1. V$_{4}$MnRh$_{5}$ (P4/mmm): r²SCAN mean Bader charge on vanadium atoms 1.11 e, mean Bader charge on manganese atoms 0.70 e, mean Bader charge on rhodium atoms -1.03 e
2. Nb$_{3}$V$_{3}$Rh$_{2}$ (R32): r²SCAN mean Bader charge on niobium atoms 0.57 e, mean Bader charge on vanadium atoms 0.70 e, mean Bader charge on rhodium atoms -1.90 e
3. FrVCl$_{3}$ (P6$_{3}$/mmc): r²SCAN+U+rVV10 mean Bader charge on francium atoms 0.89 e, mean Bader charge on vanadium atoms 1.42 e, mean Bader charge on chlorine atoms -0.77 e
4. K6FeS4 (P63mc): r²SCAN+rVV10 mean Bader charge on potassium atoms 0.78 e, mean Bader charge on iron atoms 1.00 e, mean Bader charge on sulfur atoms -1.42 e
5. TiHg2Cd (P4/mmm): r²SCAN mean Bader charge on titanium atoms 1.26 e, mean Bader charge on mercury atoms -0.68 e, mean Bader charge on cadmium atoms 0.10 e
6. Y5Cu2Au (I4/mcm): r²SCAN mean Bader charge on yttrium atoms 1.33 e, mean Bader charge on copper atoms -1.86 e, mean Bader charge on gold atoms -2.96 e
7. C$_{18}$H$_{28}$Cl$_{4}$N$_{4}$O$_{10}$S$_{2}$Zn (P$\bar{1}$): r²SCAN+rVV10 mean Bader charge on nitrogen atoms -1.31 e, mean Bader charge on hydrogen atoms 0.07 e, mean Bader charge on zinc atoms 1.48 e, mean Bader charge on carbon atoms 0.50 e, mean Bader charge on oxygen atoms -1.34 e, mean Bader charge on sulfur atoms 3.48 e
8. Hg$_{3}$CrO$_{4}$S$_{2}$ (P2$_{1}$/c): r²SCAN mean Bader charge on mercury atoms 0.81 e, mean Bader charge on chromium atoms 2.17 e, mean Bader charge on oxygen atoms -0.93 e, mean Bader charge on sulfur atoms -0.43 e
9. Tl-2212 (Tl-2212): r²SCAN+U mean Bader charge on thallium atoms 1.41 e, mean Bader charge on barium atoms 1.56 e, mean Bader charge on calcium atoms 1.58 e, mean Bader charge on copper atoms 1.05 e, mean Bader charge on oxygen atoms -1.20 e
10. KNaTiS$_{3}$ (Cmcm): r²SCAN+rVV10 mean Bader charge on potassium atoms 0.86 e, mean Bader charge on sodium atoms 0.85 e, mean Bader charge on titanium atoms 1.84 e, mean Bader charge on sulfur atoms -1.18 e
11. Rb2GdF5 (Pnma): r²SCAN mean Bader charge on rubidium atoms 0.90 e, mean Bader charge on gadolinium atoms 2.32 e, mean Bader charge on fluorine atoms -0.83 e
12. MgFeSi4O10 (P4/ncc): r²SCAN+U mean Bader charge on magnesium atoms 1.78 e, mean Bader charge on iron atoms 1.48 e, mean Bader charge on silicon atoms 3.35 e, mean Bader charge on oxygen atoms -1.67 e
13. Mg$_{5}$Ir$_{2}$AgIn$_{2}$ (P4/mbm): r²SCAN mean Bader charge on magnesium atoms 1.49 e, mean Bader charge on iridium atoms -2.74 e, mean Bader charge on silver atoms -1.68 e, mean Bader charge on indium atoms -0.15 e
14. ordered Mg$_{0.5}$Hg$_{0.5}$Te (C2/c): r²SCAN+rVV10 mean Bader charge on magnesium atoms 1.60 e, mean Bader charge on mercury atoms 0.20 e, mean Bader charge on tellurium atoms -0.90 e
15. CaPd3Ga5 (Cmcm): r²SCAN mean Bader charge on calcium atoms 1.48 e, mean Bader charge on palladium atoms -0.97 e, mean Bader charge on gallium atoms 0.29 e
16. Sr$_{2}$ZnTe$_{2}$F$_{2}$ (P$\bar{4}$m2): r²SCAN mean Bader charge on strontium atoms 1.62 e, mean Bader charge on zinc atoms 0.59 e, mean Bader charge on tellurium atoms -1.04 e, mean Bader charge on fluorine atoms -0.88 e